[rev-vdW-DF2] Q³ α-cristobalite SiO2(101) surface (4.9 SiOH nm⁻²), band of the O-H stretch of OH bonded to Si (mixed with the O-H stretch of weakly hydrogen-bonded OH bonded to Si; one mode per cell) at the reacting site after the step O-SiMe3* + AlMe3 → O-AlMe2* + SiMe4 (earlier: SiMe3(NMe2) binds at O-H and loses NMe2 as HNMe2), A_cell = 1.6 nm² (remark: the product may have lower forms): mean length of the stretching bonds = 0.974 Å
[r2SCAN+rVV10] bare β-Si3N4(0001), band of the C-C stretch of CH3 bonded to C (mixed with the N-C stretch of CH3 bonded to N; the 2nd highest in wavenumber of 3 such; 2 modes per cell) at the reacting site after the step Hf(NEtMe)4 → Hf(NEtMe)3* + NEtMe*, 1.5 nm² cell (remark: the product may have lower forms): mean length of the stretching bonds = 1.521 Å, Cartesian force constant between the bond's two atoms (along the bond) = 18.1 eV/Å², share of the named motion in the band = 34 %
[r2SCAN+rVV10] otherwise H-saturated Si(110) surface, band of the Si-Cl stretch of Cl bonded to Si (mixed with the motion of the slab's own bonds; one mode per cell) at the reacting site after the step BCl3(g) → BCl2* + Cl* (at two bonded surface atoms (bare Si and bare Si)), A_cell = 1.3 nm² (remark: the product may have lower forms): mean length of the stretching bonds = 2.092 Å, Cartesian force constant between the bond's two atoms (along the bond) = 12.5 eV/Å², share of the named motion in the band = 76 %
[r2SCAN+rVV10] amorphous InGaZnO4 with 6.9 OH per nm², band of the Ga-O stretch of O bonded to Ga and Si (mixed with the antisymmetric Si-O stretch of O bonded to Ga and Si; the higher in wavenumber of 2 such; one mode per cell) at the reacting site after the step O-H* + O-SiMe2(NMe2)* → (O)2SiMe2* + HNMe2 (earlier: SiMe2(NMe2)2 binds at O-H and loses NMe2 as HNMe2), 1.2 nm² cell (remark: one small patch, and a learned potential made the glass; the product may have lower forms): mean length of the stretching bonds = 1.791 Å, Cartesian force constant between the bond's two atoms (along the bond) = 18.3 eV/Å², share of the named motion in the band = 63 %
[r2SCAN+rVV10] uncovered (110) face of molybdenum, band of the Mo-O stretch of O bonded to C and three Mo (the higher in wavenumber of 2 such; one mode per cell) at the reacting site before the step OMe* + H* → MeOH (earlier: MeOH dissociates at a bond to H), A_cell = 1.1 nm²: mean length of the stretching bonds = 2.128 Å, Cartesian force constant between the bond's two atoms (along the bond) = 8.0 eV/Å², share of the named motion in the band = 79 %
[r2SCAN+rVV10] OH-terminated monoclinic HfO2(001) (7.6 bridging OH nm⁻²), band of the antisymmetric Mo-O stretch of O bonded to two Hf and Mo (mixed with the skeletal bend at Hf bonded to seven O; skeletal bend at Mo bonded to five O; the higher in wavenumber of 2 such; one mode per cell) at the reacting site after the step O-H* + O-MoO2Cl* → (O)2MoO2* + HCl (earlier: MoO2Cl2 binds at O-H and loses Cl as HCl), A_cell = 1.1 nm² (remark: the product may have lower forms): mean length of the stretching bonds = 1.938 Å, Cartesian force constant between the bond's two atoms (along the bond) = 14.0 eV/Å²
[r2SCAN+rVV10] Ru(0001) covered by a quarter monolayer of hcp-hollow O in a (2×2) structure, band of the symmetric Ru-O stretch of O bonded to three Ru (4 modes per cell), A_cell = 1.0 nm²: mean length of the stretching bonds = 2.004 Å, Cartesian force constant between the bond's two atoms (along the bond) = 8.8 eV/Å²
[GGA-PBEsol] Ge(100)-(2×1):H with one H bonded to each Ge of every dimer, band of the C-C stretch of CH3 bonded to C (mixed with the rock of CH3 bonded to C; the higher in wavenumber of 2 such; one mode per cell) at the reacting site after the step Ge-H* + Hf(NEtMe)4 → Ge-Hf(NEtMe)3* + HNEtMe, A_cell = 1.3 nm² (remark: the product may have lower forms): mean length of the stretching bonds = 1.524 Å